compound  space group  system  functional  elastic Debye temperature [K]
MgAgZn₂Te₄  Ama2, No. 40  at the lattice parameters of MgAgZn₂Se₄  r2SCAN meta-GGA  198.3
InGa4As3Sb2  Imm2  -  MACE-MPA-0 (machine-learned potential)  242.6